Simulation summary

ferroelectric LiNbO3 (R3c), La on Li's site, in the growth that favours it most by r²SCAN with HSE06 band edges (remark: further charges may be stable) => formation energy with the Fermi level at midgap -1.05 eV
Ruddlesden–Popper Nd2Ti2O5S2, Al substitutional on Ti, optimal growth conditions for forming the defect by r²SCAN with HSE06 band edges => formation energy with the Fermi level at midgap 0.66 eV